Computed values

With MVS, we obtain for Ca2V2O7 (C2/m) (remark: doubtful) an electron effective mass m* of 2.16 mₑ.
With MGGAC, we obtain for SrGe₂As₂ (No. 166) (remark: doubtful: the gap is so narrow that the bands may be inverted) an electron effective mass m* of 0.25 mₑ.
With r²SCAN+D3(BJ), we obtain for ZrPt₂S₆ (No. 12) an electron effective mass m* of 0.94 mₑ.
Calculations on Cs₂PtI₂Br₂ (No. 25) with r2SCAN yield an electron effective mass m* of 0.80 mₑ.
Calculations on Sr₄SiGeO₈ (No. 65) with LDA yield an electron effective mass m* of 0.42 mₑ.
Calculations on B₂Al₃N₅ (No. 44) with WC yield an electron effective mass m* of 0.39 mₑ.
With mBJ, we obtain for MgAg₂GeSe₄ (No. 5) an electron effective mass m* of 0.23 mₑ.
Calculations on an atomically thin sheet of Hf₃Pt₂Se₁₀ (No. 12) (1 monolayer) with r²SCAN+D3(BJ) yield an electron effective mass m* of 0.82 mₑ.
With vdW-DF, we obtain for double perovskite La₂ZnPtO₆ (remark: doubtful) an electron effective mass m* of 1.27 mₑ.
With r²SCAN+rVV10, we obtain for ScTl₅S₄ (No. 12) an electron effective mass m* of 0.36 mₑ.
Calculations on Sr₂Ag₂ZrS₅ (No. 12) with r2SCAN yield an electron effective mass m* of 0.50 mₑ.
With PBEsol, we obtain for Zn3HgSSeTe2 (Fmm2) an electron effective mass m* of 0.05 mₑ.